Q: What does revTPSS give for Rb3Te2Se (space group P3)?
A: The hole eff. mass (directional harmonic avg.) is 1.519 m0.

Q: What does PBEsol give for Sr2Ca2Bi2S (space group Fmmm)?
A: The hole eff. mass (directional harmonic avg.) is 0.193 m0.

Q: What does r2SCAN give for BaSb2Ga2O7 (space group R32)?
A: The hole eff. mass (directional harmonic avg.) is 1.349 m0.

Q: What does r2SCAN give for HfSn2GeO8 (space group Immm)?
A: The hole eff. mass (directional harmonic avg.) is 1.591 m0.

Task: estimate the LDA result for a two-dimensional crystal of AsSe2 (space group C2) (1 ML).
Answer: hole eff. mass (directional harmonic avg.) 0.440 m0

Task: estimate the rVV10 result for a two-dimensional crystal of Hf2PtS3Se3 (space group Cm) (1 ML).
Answer: hole eff. mass (directional harmonic avg.) 0.279 m0

Q: What does PBEsol give for Lu2Sc2Cu4O4SeS3 (space group I4mm)?
A: The hole eff. mass (directional harmonic avg.) is 0.641 m0.

Q: What does LDA give for a two-dimensional crystal of SnZrBr6 (space group C2/m) (number of layers: 2) (remark: doubtful)?
A: The hole eff. mass (directional harmonic avg.) is 0.278 m0.

Q: What does r2SCAN give for Pb8Cd2Te3SSe6 (space group Pm)?
A: The hole eff. mass (directional harmonic avg.) is 0.224 m0.

Q: What does HISS+SOC give for CuSe2Cl (space group P2_1/c) (remark: doubtful)?
A: The hole eff. mass (directional harmonic avg.) is 1.073 m0.

Task: estimate the r2SCAN+D3(BJ)-ATM+SOC result for ScBr2I (space group C2/m).
Answer: hole eff. mass (directional harmonic avg.) 0.816 m0

Q: What does MGGAC give for Sr2MgV2O8 (space group R-3m) (remark: doubtful)?
A: The hole eff. mass (directional harmonic avg.) is 1.928 m0.

Task: estimate the rSCAN result for Ge3Sn3Si2 (space group Cm).
Answer: hole eff. mass (directional harmonic avg.) 0.066 m0

Q: What does HISS give for BaOsF6 (space group R-3) (remark: doubtful)?
A: The hole eff. mass (directional harmonic avg.) is 7.584 m0.

Task: estimate the PBEsol result for Cs3KSc2In2O8 (space group C2/m).
Answer: hole eff. mass (directional harmonic avg.) 0.894 m0 and ΔH_mix relative to K2ScInO4 (P2/m) and Cs2ScInO4 (P2/m) 15.23 meV per atom

Q: What does HSE12s give for CrSeI (space group P2_1/m)?
A: The hole eff. mass (directional harmonic avg.) is 0.603 m0 and the largest on-site spin moment is 3.267 Bohr magnetons.

Q: What does HSE06 give for a two-dimensional crystal of Ge2ZrF8 (space group C2/m) (number of layers: 3) (remark: doubtful)?
A: The hole eff. mass (directional harmonic avg.) is 1.696 m0.

Q: What does PBEsol give for Rb2Li2PbO4 (space group C2/m)?
A: The hole eff. mass (directional harmonic avg.) is 2.077 m0, the Hill-averaged shear modulus G_H is 32.30 GPa, the Hill Young's modulus E_H is 82.53 GPa, the Poisson's ratio (Hill) is 0.277 and the polycrystalline longitudinal sound velocity is 4.222 km/s.

Q: What does PBEsol give for CaIn2O4 (space group Cmcm) (remark: doubtful)?
A: The hole eff. mass (directional harmonic avg.) is 1.317 m0.

Task: estimate the HLE17 result for CoTeBr (space group R3m).
Answer: hole eff. mass (directional harmonic avg.) 1.355 m0

Q: What does PBEsol give for Be2Zn3SSe4 (space group Cm) (remark: doubtful)?
A: The hole eff. mass (directional harmonic avg.) is 0.350 m0.

Task: estimate the r2SCAN+D3(BJ) result for a two-dimensional crystal of Hf2TiSnS8 (space group C2/m) (number of layers: 2).
Answer: hole eff. mass (directional harmonic avg.) 0.353 m0

Task: estimate the PBEsol result for alpha-cristobalite germanium oxide.
Answer: hole eff. mass (directional harmonic avg.) 2.705 m0

Q: What does rVV10 give for YSI (space group Pmmn)?
A: The hole eff. mass (directional harmonic avg.) is 0.896 m0.

Task: estimate the BEEF-vdW result for RhAsTe (space group Pca2_1).
Answer: hole eff. mass (directional harmonic avg.) 0.271 m0

Task: estimate the WC result for KBiSSe (space group R3m) (remark: doubtful).
Answer: hole eff. mass (directional harmonic avg.) 1.504 m0

Q: What does r2SCAN give for Ag4Cd2SiGeS8 (space group Pm)?
A: The hole eff. mass (directional harmonic avg.) is 0.999 m0, the median optical excitation energy is 6.005 eV and the ΔH_mix relative to Ag2CdSiS4 (Pmn21) and Ag2CdGeS4 (Pmn21) is 0.424 meV per atom.

Task: estimate the r2SCAN+SOC result for a sheet of HfSeHBr (space group R3m) (2 layers).
Answer: hole eff. mass (directional harmonic avg.) 0.522 m0

Q: What does PBEsol give for ordered In0.4Al0.6P (space group C2)?
A: The hole eff. mass (directional harmonic avg.) is 0.285 m0, the Hill-averaged shear modulus G_H is 39.94 GPa, the Hill Young's modulus E_H is 102.5 GPa, the Poisson's ratio (Hill) is 0.283 and the calculated Vickers hardness (empirical relation) is 6.031 GPa.

Q: What does LDA give for BaSr2Te2S (space group C2/c)?
A: The hole eff. mass (directional harmonic avg.) is 0.389 m0.

Task: estimate the r2SCAN result for Cs3Ag2Cl3Br2 (space group I4/mmm).
Answer: hole eff. mass (directional harmonic avg.) 1.004 m0

Task: estimate the r2SCAN+rVV10+SOC result for a two-dimensional crystal of InSbTe3 (space group Pnma) (number of layers: 3).
Answer: hole eff. mass (directional harmonic avg.) 0.359 m0